Calculated properties

formula; space group; system; theory; result
GaAlNP; R3m, No. 160; +0.5% biaxial strain parallel to (0001); BLYP+D3(BJ); cell volume per atom 16.0 Å3/atom
Au2GeSb; R3m, No. 160; -; DFT-PBEsol; "C13 89.52 GPa; C33 139.8 GPa; C44 15.72 GPa; Drude plasma energy ħω_p averaged over directions 7.025 eV; ħω_p,ab 6.968 eV; Drude plasma frequency for light polarized along c 7.137 eV"
Al6P3As2Sb; P3m1, No. 156; -; PET-MAD-S 1.6 (machine-learned potential); cell volume per atom 22.7 Å3/atom
Ba2Pt2Zn; R-3m, No. 166; -; DFT-PBEsol; cell volume per atom 32.8 Å3/atom